Computed values

* In3SnBi [C2/m], (001) slab, film thickness 10.6 Å: HSE06 (remark: doubtful: it includes the strain energy of another functional's geometry) specific surface energy 0.31 J/m^2
* RbVCl6 [C2/m], (010) surface, 13.8 Å film: HSE06 (remark: doubtful: it includes the strain energy of another functional's geometry) specific surface energy 0.01 J/m^2